Formula & Case & Functional & Remark & ⁶³Cu isotropic hyperfine constant [MHz] \\
\hline
m-HfO2 & Cu–Ca complex (Cu_i–Ca_Hf), charge 0, spin 1/2, about C1 symmetry, nucleus: Cu with 4 O at 1.90 to 1.94 Å, 1 Ca at 2.52 Å and 1 Hf at 2.58 Å, part of the defect and with the most spin & PBEsol on HSE06 geometries & transition-metal guests' couplings missed their lab check; much of the isotropic part may be the PAW potential's error; the orbital term is left out, and may be large & -237 \\